Computed values

Compound; Symmetry; System; Theory; Remark; Result
Ge; P63/mmc; Bi on Ge's site at the I3 (T2) stacking fault on (0001), charge +1; HSE06 on r2SCAN geometries (VASP); not checked against measurements; segregation energy at the site closest to the fault plane (negative = bound) -0.003 eV
lutetium tetraboride; No. 127; after r2SCAN structural relaxation; HSE06 + Boltzmann transport with a constant mean free path; "the same calculation in r2SCAN missed its lab check; so anisotropic that a polycrystal's value can lie far from the mean"; "effective carrier density derived from the magnitude of the averaged Hall coefficient at 295 K 1.24 ×10²² cm⁻³; Hall mobility at 295 K normalized to a 1 nm mean free path 1.69 cm² V⁻¹ s⁻¹"
copper; No. 225; isolated 1.07 nm thick (100) slab, 6 atomic layers thick, top surface covered by an ordered fluorine overlayer at 7.8 atoms nm⁻²; RPBE on rescaled r2SCAN geometries; this method missed its lab check on elements' work functions; average work function of the top and bottom surfaces 5.41 eV
O2 on MeCp-covered Ir(111) (MeCp coverage 1.9 nm⁻²); -; 1.61 nm² of surface per periodic cell; rev-vdW-DF2; -; "adsorbate net charge from Bader charge analysis -0.80 e; adsorption-induced work function change 0.15 eV; highest harmonic wavenumber of the adsorbate 650 cm^-1"
neutral Br atom interacting with a neutral W atom in vacuum; -; lowest-energy spin-unrestricted solution found; scalar-relativistic r2SCAN; -; "net unpaired electron count at an internuclear distance of 0.35 Å 1; net unpaired electron count at an internuclear distance of 0.4 Å 1; net unpaired electron count at an internuclear distance of 0.45 Å 3; net unpaired electron count at an internuclear distance of 0.5 Å 1; net unpaired electron count at an internuclear distance of 0.6 Å 1; net unpaired electron count at an internuclear distance of 0.7 Å 1"
gas-phase insertion pathway from TaF5 + SiF2 to Ta(SiF3)F4; -; -; ωB97X-D3(BJ); -; "r(Ta···F) in the product (cleaved bond) 3.50 Å; Mayer bond order (MBO) of the cleaved Ta–F bond in the product 0.02; Ta-Si distance in the product (new bond) 2.63 Å; product Mayer bond order for the newly created Ta–Si bond 0.93; Si-F distance in the product (new bond) 1.59 Å; product Mayer bond order for the newly created Si–F bond 1.16"
θ-alumina; -; O vacancy complexed with a substitutional F impurity at the O site (V_O–F_O), most stable configuration of each charge state; HSE06; not checked against measurements; "relaxation volume (charge state +1, electron reservoir at the VBM) -0.6 Å^3; relaxation volume (charge state +1, electron reservoir at the CBM) 6.7 Å^3; strain derivative of the defect formation energy, dE_f/dε, for biaxial tension in the (001) plane, q = +1, EF at the VBM 42 meV/%; slope of defect formation energy vs. tensile strain, uniaxial stress along [100], charge +1, Fermi level at the valence band edge -18 meV/%"
interstitial H near the interface of amorphous HfO2 on amorphous InGa3Zn2O8; -; 0.6 Å into the amorphous InGa3Zn2O8 from interface 2, bonded to 1 O at charge +1, bonded to 1 Ga + 1 Hf at charge -1; HSE06; "one site in one model; a metastable level; this method missed its lab check; includes rebonding"; "optical (vertical) transition level ε_opt(0→-1) with respect to the valence band maximum of amorphous InGa3Zn2O8 2.56 eV; lattice relaxation energy following the vertical 0 → -1 transition 1.47 eV; configuration coordinate displacement ΔQ for the 0/-1 transition 7.2 amu^½ Å"
InGaZnO4 in a low-density amorphous state at 4.75 g/cm³; -; "O atom (bonded to 2 Ga and 1 Zn; 2.99 Å from the defect) at an O vacancy holding one H (charge +1; as H on metal; the missing O was bonded to 1 Ga and 3 Zn; nearest metals Ga at 1.7 Å, Zn at 2.0 Å, Zn at 2.3 Å, Zn at 2.6 Å and Ga at 3.8 Å)"; LAK on r2SCAN geometries; "such values missed their lab check; a learned potential made the glass"; ¹⁷O C_Q 3.44 MHz
(2×2)-O/Ru(0001) with 1/4 ML of O at hcp sites; -; reaction Ru(EtCp)2 → C14H17Ru* + H* (dissociative adsorption), cell cross-section 1.01 nm² parallel to the surface; r2SCAN+rVV10; this method missed its lab check on barriers; "activation barrier from the adsorbed state 0.98 eV; ETS relative to separated reactants -0.58 eV; energy barrier of the reverse step 0.21 eV; maximum uphill energy along the reaction pathway, from any state to any later one 0.98 eV"
the gas-phase reaction Si(iPr)F3 → SiHF3 + propene; -; -; ωB97M-V//PBE0-D3(BJ) in PySCF; not checked against measurements; ΔH_298K for the reaction 131.0 kJ mol⁻¹
Te on P's site in free-standing monolayer phosphorene; -; -; r2SCAN+rVV10 + SOC; such values missed their lab check; "trap level Et − Ev (+/0) 0.15 eV; donor ionization energy (+/0) 0.89 eV; ε(+1/0) vs. vacuum -5.05 eV; acceptor ionization energy (0/-) 1.15 eV; trap depth Ec − Et (0/-) -0.12 eV; ε(0/-1) vs. vacuum -4.05 eV"
bare W(110) versus amorphous Si3N4 with 4.3 NH2 and 4.3 NH per nm²; -; "initial uptake of MoCl5 after the inhibitor iodoethane (100 Pa; a full layer wherever it stays), precursor at 10 Pa"; transition-state theory on optB88-vdW//r2SCAN+rVV10 (no better than guessing on published processes); "r2SCAN+rVV10 missed its lab check on sticking probabilities; first steps on ideal surfaces, not a film's selectivity; one patch of a glass that a learned potential made; the slab has a lower form; this approach missed its lab check on selectivity; uptake on Si3N4 may be too high; uptake on W(110) is rough"; log10(R_W(110)/R_Si3N4) for uptake at 250 °C -0.1
In-Ga-Zn oxide (amorphous, 1:2:1 metal atomic ratio); -; O atom (of those within 4 Å) whose 1s level changes most at an O vacancy (charge 0); r2SCAN with half a core hole; "such values missed their lab check; a learned potential made the glass; some sites include a lasting rearrangement of the glass"; "16-site average of the O K-edge NEXAFS centroid shift with respect to the same atom in the defect-free cell -0.06 eV; O K-edge XANES centroid shift vs. the same atom without the defect (min of 16 sites) -0.44 eV; O K-edge absorption centroid shift relative to the same atom without the defect, maximum over 16 sites 0.74 eV; standard deviation (1σ) of the O K-edge absorption centroid shift over 16 sites 0.27 eV; average shift in the center of gravity of the O K-edge absorption relative to the same atom without the defect (4 sites with 2 Ga and 1 Zn nearest neighbors) -0.19 eV; shift of the centroid of the O K-edge absorption (relative to the same atom without the defect, mean over the 4 sites where it's bonded to 1 In, 1 Ga and 1 Zn) 0.20 eV"
molybdenum disilicide; No. 139; C11b structure, (110)[1-11] shear at a constant hydrostatic pressure of 4 GPa, other stress components relaxed, stress and strain relative to the hydrostatic state; RPBE; not checked against measurements; "ideal shear strength (first maximum of the true stress) 28.8 GPa; engineering shear strain γm corresponding to the stress maximum 24.5 %"
freestanding (011)-oriented ZrO2 thin film 8 cation layers thick, cut from the ferroelectric orthorhombic Pca2_1 phase; -; polar direction [001], N substituting for lattice O (positive face) and adsorbed H⁺ (negative face), each at 1 per 38 Å² cell; one-shot HSE06 on r2SCAN+rVV10 orbitals and geometries; not checked against measurements; "surface energy (mean of both faces, relative to the crystal and free NH3 and H2O at 0 K) 1.7 J m⁻²; total energy referenced to the monoclinic (P21/c) bulk crystal and isolated NH3 and H2O at T = 0 K 557.3 meV per cation; parent bulk phase energy with the monoclinic (P21/c) bulk set to zero 62.4 meV per cation"